1. Ca₂Cu₂PAs in P6̄m2: PET-MAD-S 1.6 (machine-learned potential) atomic volume 19.1 A^3/atom
2. Gd₂Te₃ (gadolinium telluride) in Pnma, (100) slab, 17.9 Å thick layer: PBEsol valence band maximum below the vacuum level 4.88 eV
3. Sc₄Pt₃Ga intermetallic in R3̄m, Si_Ga center, on 1 of 4 sublattice sites: HSE06 density of states within about 0.4 eV of the Fermi energy 0.429 states/eV per atom
4. Ta₃Mo intermetallic in P4/nmm, Va_Mo⁰ center, 32-atom cell, Ta-rich growth conditions: HSE06 (remark: doubtful: it includes the strain energy of another functional's geometry) ΔEf 2.62 eV